Simulation summary

LiZnAlF6 in P-31c; GGA-PBE; density: 3.741 g/cm³; mean distance to the nearest neighbour: 1.881 Å; lattice constant a: 4.950 Å; lattice constant c: 8.924 Å; mean distance from the Zn site to its 6 nearest neighbours: 2.093 Å
Mg2Cd2SSeTe2 in Pmm2, -0.5% equibiaxial strain in (001); PET-OMat-S (machine-learned potential); volume: 30.5 Å³/atom
GeSb2Se4, two-dimensional (2D) nanosheet, uniaxially strained in-plane by +1%, normal to a shortest lattice vector; rev-vdW-DF2; mean distance to the nearest neighbour: 2.783 Å; height between the outermost atoms: 10.49 Å; shortest distance from Sb to its first shell of neighbours: 2.794 Å; longest distance from Sb to its first shell of neighbours: 3.003 Å; transverse strain in the plane: -0.253 %
ordered Mo0.5W0.5O3 in P4mm, +1.5% equibiaxial strain in (001); r2SCAN meta-GGA; strain normal to the (001) plane: -1.390 %
ordered W0.75Mo0.25O3 in I4mm, -1% equibiaxial strain in (001); PW91 (remark: doubtful: the gap is so narrow that the bands may be inverted); hole mass (harmonic mean over directions): 1.594 m_e
wurtzite CdSe in P63mc, -2.4% equibiaxial strain in (0001); bond-order (force field); energy relative to the unstrained cell: 10.74 meV/atom; mean in-plane stress, positive in tension: -2.720 GPa
NiPtAsI in P3m1; RPBE; density of states within about 0.2 eV of the Fermi level: 0.621 states/eV per atom; mean Fermi velocity: 3.394 10⁵ m/s
Sc2InAlO6 in P-6m2; SevenNet-l3i5 (machine-learned potential); bulk modulus: 168 GPa